Computed values

crystal; space group; functional; result; experimental value
V6O13; C2/m; r2SCAN+U+rVV10; "density 3.95 g/cc; ΔE vs. competing phases 6 meV per atom; Fermi-level density of states 0.09 per eV per atom"; density 3.92 g/cm³
hexagonal HfTiZnN; P6_3mc; DFT (r2SCAN); "density 8.86 g/cc; ΔE vs. competing phases 123 meV per atom; cohesive energy (E_coh) 5.38 eV/atom; Fermi-level density of states 0.41 per eV per atom"; -
triclinic Y16Mo15SbO48; P-1; r2SCAN+U; "density 6.23 g/cc; ΔE vs. competing phases 34 meV per atom"; -
tetragonal SrNdCrO4; I4mm; hybrid DFT (HSE06); "density 6.40 g/cc; ΔE vs. competing phases -12 meV per atom"; -